DFT results

Al5In2As5Sb2 (Cm), fixed Ga2Al5As5Sb2 cell by DFT (PBEsol) => wavenumber of the lowest-lying optical phonon at the Brillouin zone centre (negative if imaginary) 13.14 cm⁻¹
PbSi5C6 (P31m) by PET-OMAD-S+D3(BJ) (machine-learned potential) => wavenumber of the lowest-lying optical phonon at the Brillouin zone centre (negative if imaginary) 157.4 cm⁻¹
ε-iron monosilicide by DFT-LDA => wavenumber of the lowest-lying optical phonon at the Brillouin zone centre (negative if imaginary) 216.0 cm⁻¹
NbSi3C2Ge2 (Cmm2) by PET-OMAD-S (machine-learned potential) => wavenumber of the lowest-lying optical phonon at the Brillouin zone centre (negative if imaginary) -136.7 cm⁻¹
Fe3Ti (P4/mmm) by PET-OMat-S (machine-learned potential) => wavenumber of the lowest-lying optical phonon at the Brillouin zone centre (negative if imaginary) 181.6 cm⁻¹
Ni3Pd3FeMn (P4mm) by MACE-MPA-0 (machine-learned potential) => wavenumber of the lowest-lying optical phonon at the Brillouin zone centre (negative if imaginary) 110.4 cm⁻¹
GaIn5As5Sb (P3m1) by r2SCAN meta-GGA => wavenumber of the lowest-lying optical phonon at the Brillouin zone centre (negative if imaginary) 26.14 cm⁻¹
γ-copper(I) bromide (F-43m), under biaxial strain of +2% in the (111) plane by PET-MAD-S 1.6 (machine-learned potential) => wavenumber of the lowest-lying optical phonon at the Brillouin zone centre (negative if imaginary) 125.4 cm⁻¹
Li3PS4 (lithium thiophosphate) (I-42m), uniaxially strained by -2% along [110] by PET-OMat-S (machine-learned potential) => wavenumber of the lowest-lying optical phonon at the Brillouin zone centre (negative if imaginary) 97.74 cm⁻¹
Ti2ScYO6 (P-3m1) by MACE-MPA-0 (machine-learned potential) => wavenumber of the lowest-lying optical phonon at the Brillouin zone centre (negative if imaginary) 81.52 cm⁻¹
ordered In0.5Al0.5As0.5Sb0.5 (Pmm2), under biaxial strain of -0.5% in the (001) plane by DFT (PBE) => wavenumber of the lowest-lying optical phonon at the Brillouin zone centre (negative if imaginary) 57.28 cm⁻¹
ordered Sc0.5Ga0.5N (R-3m), fixed ScAlN2 cell by DFT-LDA => wavenumber of the lowest-lying optical phonon at the Brillouin zone centre (negative if imaginary) 162.4 cm⁻¹
CoYKO3 (Imm2) by MACE-MPA-0 (machine-learned potential) => wavenumber of the lowest-lying optical phonon at the Brillouin zone centre (negative if imaginary) -198.1 cm⁻¹
AuAgCu2 (P4/mmm) by DFT (PBE) (remark: doubtful: it relaxed to a cell whose proportions differ from the given one's by over 8%) => wavenumber of the lowest-lying optical phonon at the Brillouin zone centre (negative if imaginary) 76.95 cm⁻¹
ordered Mg0.4Zn0.6O (Imm2) by MACE-MPA-0 (machine-learned potential) => wavenumber of the lowest-lying optical phonon at the Brillouin zone centre (negative if imaginary) 83.36 cm⁻¹
CaF2 (calcium fluoride) (Fm-3m) by DFT-LDA => wavenumber of the lowest-lying optical phonon at the Brillouin zone centre (negative if imaginary) 279.1 cm⁻¹, average ε_∞ 2.363, directionally averaged long-wavelength refractive index 1.537, birefringence (n_e − n_o) 0.000 [observed: electronic permittivity 2.036 (extrapolated from visible refractive index, refractive index dispersion), refractive index 1.433 (fluorite, at 589 nm); CaF2 (Fm-3m): size of the birefringence 0.0025 (evaporated film, from columnar microstructure, optic axis normal to film)]
RuNi (P4/mmm), +3% uniaxial strain along [100] by PET-OMat-S (machine-learned potential) => wavenumber of the lowest-lying optical phonon at the Brillouin zone centre (negative if imaginary) 178.8 cm⁻¹
YGa4N5 (Immm) by PET-OMAD-S (machine-learned potential) => wavenumber of the lowest-lying optical phonon at the Brillouin zone centre (negative if imaginary) -249.9 cm⁻¹
hexagonal-diamond Ge (P63/mmc), +3% uniaxial strain along [11-20] by GFN1-xTB (tight binding) => wavenumber of the lowest-lying optical phonon at the Brillouin zone centre (negative if imaginary) 49.85 cm⁻¹
CoLi2Cl4 (Cmmm), under uniaxial strain of +1.6% in the [100] direction, other dimensions fixed by PET-OMat-S (machine-learned potential) => wavenumber of the lowest-lying optical phonon at the Brillouin zone centre (negative if imaginary) 96.14 cm⁻¹
VNbN2 (Pmm2), under biaxial strain of -0.8% in the (001) plane by r2SCAN meta-GGA => wavenumber of the lowest-lying optical phonon at the Brillouin zone centre (negative if imaginary) 262.3 cm⁻¹
rhombohedral potassium niobate by DFT-LDA => wavenumber of the lowest-lying optical phonon at the Brillouin zone centre (negative if imaginary) 160.3 cm⁻¹, average ε_∞ 5.782, directionally averaged long-wavelength refractive index 2.405, birefringence (n_e − n_o) -0.061 [observed: KNbO3 (Amm2): electronic permittivity 4.5 (single crystal, at 1060 nm, square of refractive index at 1.06 um), refractive index 2.23, size of the birefringence 0.1478 (single crystal)]
CuAu-I Ga0.5Al0.5As by DFT (PBE) => wavenumber of the lowest-lying optical phonon at the Brillouin zone centre (negative if imaginary) 87.24 cm⁻¹
ordered Ge0.25Si0.75 (R3m) by DFT-LDA => wavenumber of the lowest-lying optical phonon at the Brillouin zone centre (negative if imaginary) 95.32 cm⁻¹
Au7Pd (Fm-3m) by EAM (force field) => wavenumber of the lowest-lying optical phonon at the Brillouin zone centre (negative if imaginary) 51.72 cm⁻¹
wurtzite gallium nitride by GFN1-xTB (tight binding) => wavenumber of the lowest-lying optical phonon at the Brillouin zone centre (negative if imaginary) 97.07 cm⁻¹
AlTiBi2O6 (P4/mmm) by DFT (PBE) => wavenumber of the lowest-lying optical phonon at the Brillouin zone centre (negative if imaginary) -123.2 cm⁻¹
MgSrOTe (Cmcm) by SevenNet-l3i5 (machine-learned potential) => wavenumber of the lowest-lying optical phonon at the Brillouin zone centre (negative if imaginary) -132.3 cm⁻¹
NbSe2, sheet, +0.75% biaxial strain in its plane by MACE-MPA-0 (machine-learned potential) => wavenumber of the lowest-lying optical phonon at the Brillouin zone centre (negative if imaginary) 110.0 cm⁻¹
Ni2TiSb (P6_3/mmc) by SevenNet-0 (machine-learned potential) => wavenumber of the lowest-lying optical phonon at the Brillouin zone centre (negative if imaginary) 40.04 cm⁻¹
GeS2 (germanium disulfide) (Ibam), fixed SiS2 cell by rVV10 => wavenumber of the lowest-lying optical phonon at the Brillouin zone centre (negative if imaginary) 80.95 cm⁻¹
Mg3SSe2 (I-4m2) by DFT (PBEsol) => wavenumber of the lowest-lying optical phonon at the Brillouin zone centre (negative if imaginary) 67.56 cm⁻¹